formula; symmetry; functional; result
Mn2P2S7; C2, #5; r2SCAN; "average Bader volume per Mn atom 14.0 Å³; average Bader volume per P atom 10.3 Å³; average Bader volume per S atom 28.8 Å³"
YbBr3; C2/m; r²SCAN+rVV10; "mdh* 3.8 m₀; Nv at 300 K 1.9e+20 cm⁻³; splitting between the top valence band and the next same-spin band 0.00 eV"
Zr2RhIrBi2; Pm, #6; r2SCAN; formation energy from the elements -0.81 eV per atom
Nb4FeGe; P4/mcc, #124; r2SCAN; "principal component of the electric field gradient at the germanium site 11.0 ×10²¹ V/m²; asymmetry parameter of the electric field gradient at Ge 0.01; magnitude of the Ge quadrupole coupling constant 52.3 MHz; highest NQR transition frequency for Ge 8.71 MHz"